Calculated properties

According to PET-OMat-S (machine-learned potential), monoclinic Ga3Al2N2Sb3 (Cm) has an arithmetic mean of the Voigt and Reuss shear moduli of 28.89 GPa, a VRH-averaged elastic modulus E of 76.36 GPa, an isotropic Poisson ratio (VRH) of 0.321, a longitudinal sound velocity v_l (polycrystalline) of 4.544 km/s, a shear sound speed (polycrystalline) of 2.332 km/s and a θ_D from the mean sound velocity of 284.1 K. At the HSE06@PBE level, orthorhombic GeSi2 (Imm2) ((001) plane strained biaxially by +0.8%) shows a calculated band gap of 0.93 eV. At the DFT (LDA) level, orthorhombic Al4AsSb3 (Cmmm) shows a mean density of states in a window of roughly ±0.2 eV centred on E_F of 0.445 states/eV per atom. At the DFT-r2SCAN level, tetragonal TiHfCN (P4/mmm) ((001) plane strained biaxially by +0.75%) shows a mean density of states in a window of roughly ±0.2 eV centred on E_F of 0.279 states/eV per atom, a mean Fermi speed of 7.035 10⁵ m/s, a strain energy of 2.415 meV atom⁻¹ and a mean in-plane stress (negative in compression) of 4.917 GPa. According to GLLB-SC, 10H-silicon carbide (P3m1) (+2% axial strain along [1-100] at fixed cross-section) has an average electron effective mass of 0.49 m_e. Experimentally, unstrained SiC (α, P63mc) has an electron mass of 0.6 m_e (averaged effective mass). According to DFT-PBEsol, trigonal Sn3Ge3Si2 (P3m1) (P = 6 GPa) has a V/N of 23.9 A^3/atom. At the rev-vdW-DF2 level, rhombohedral SnBiVTe4 (R3m) shows an enthalpy of formation of -0.19 eV/atom. According to PET-OMat-S (machine-learned potential), WMo (Cmmm) (remark: without LO-TO splitting) has a highest optical phonon frequency at Γ of 240 1/cm.